DFT results

1. SrCu₂Ge₂ (space group I4/mmm, no. 139): r²SCAN solar absorptance αs (flat surface) 44 %, plasmonic quality factor −ε1/ε2 at 555 nm 0.00, R(555 nm) 38 %, light transmittance τv of a layer of thickness 10 nm under daylight illumination 39 %, reflectivity difference ΔR between polarisations at λ = 555 nm 14 points, Ep,mid/Ep,max of the three principal plasma energies 0.79